{"compound": "CaMg2Zn9", "space_group": "C2/m", "system": "Hg substituting for Zn (site 2 of 3), 1 in 27", "method": "LDA", "density of states within about 0.4 eV of the Fermi energy [states/eV per atom]": 0.281}
{"compound": "Hf₄Ti₄Ni₃Pd", "space_group": "Pm", "method": "r²SCAN", "heat of formation [eV atom⁻¹]": -0.4}